Task: estimate the transition-state theory on rev-vdW-DF2//r2SCAN+rVV10 (no better than guessing on published processes) result for the initial uptake of MoOF4 after the inhibitor butanethiol (100 Pa; a layer with a one-molecule gap in each cell wherever it stays) on adsorbate-free TiN(100) paired with non-crystalline SiO₂ bearing 4.1 OH per square nanometre (precursor partial pressure 10 Pa) (remark: this method missed its lab check on sticking probabilities; first steps on ideal surfaces, not a film's selectivity; one patch of a glass that a learned potential made; the limits are for a further step that takes 1 s or no time; the slab has a lower form; this approach missed its lab check on selectivity; uptake on TiN(100) is rough).
Answer: lower limit of log10 of the uptake rate on TiN(100) over that on SiO₂ at 250 °C -2.7, lower limit of log10 of the uptake rate on TiN(100) over that on SiO₂ at 400 °C -5.1, lower limit of log10 of the uptake rate on TiN(100) over that on SiO₂ at 550 °C -6.6, upper estimate of the log10 relative uptake rate, TiN (100) versus SiO₂, at 250 °C 0.2, upper estimate of the log10 relative uptake rate, TiN (100) versus SiO₂, at 400 °C 0.4 and upper estimate of the log10 relative uptake rate, TiN (100) versus SiO₂, at 550 °C 0.5